formula	symmetry	system	functional	remark	isotropic hyperfine parameter a(⁶⁹Ga) [MHz]	b(⁶⁹Ga) (axial hf term, A∥ = a + 2b) [MHz]
wurtzite GaN	P6₃mc	As replacing Ga (As_Ga), charge +1, spin 1/2, about C3v symmetry, nucleus: Ga with 4 N at 1.93 to 2.01 Å, 3.86 Å from the atom with the most spin, mean of 6 alike	PBEsol on HSE06 geometries	this charge is never the stable one; the isotropic part lacks core polarization	-4.13	0.37